{"compound": "TiSi2", "space_group": "Cmcm", "system": "V migration by the vacancy mechanism, on Ti's site, paired with a vacancy of Ti, axes a < c < b, rich limits set by the pure elements or spontaneous vacancies, ignoring other compounds", "method": "RPBE on r2SCAN geometries", "remark": "the same calculation in r2SCAN missed its lab check; an upper bound; diffusion in real samples may be far faster", "activation energy for diffusion including vacancy formation in the titanium-rich limit [eV]": 6.82, "activation energy for diffusion including vacancy formation in the silicon-rich limit [eV]": 5.44}
{"compound": "Ni2Al3", "space_group": "P-3m1, No. 164", "system": "vacancy-assisted sodium migration, on Al's site, paired with a vacancy of Al, rich limits set by the pure elements or spontaneous vacancies, ignoring other compounds", "method": "RPBE on r2SCAN geometries", "remark": "the same calculation in r2SCAN missed its lab check; an upper bound; diffusion in real samples may be far faster", "activation energy for diffusion including vacancy formation in the nickel-rich limit [eV]": 2.43, "activation energy for diffusion including vacancy formation in the aluminum-rich limit [eV]": 3.42}
{"compound": "Ru2Al3", "space_group": "I4/mmm", "system": "Hf migration by the vacancy mechanism, on Al's site, paired with a vacancy of Al, rich limits set by the pure elements or spontaneous vacancies, ignoring other compounds", "method": "PBEsol on r2SCAN geometries", "remark": "the same calculation in r2SCAN missed its lab check; a lower, disordered structure isn't counted; an upper bound; diffusion in real samples may be far faster", "activation energy for diffusion including vacancy formation in the ruthenium-rich limit [eV]": 3.38, "activation energy for diffusion including vacancy formation in the aluminum-rich limit [eV]": 4.50}